Computed values

Formula & Symmetry & Functional & ΔH$_f$ [eV per atom] \\
\hline
C$_2$O$_4$Tl$_2$ & #14 & r2SCAN+rVV10 & -1.15 \\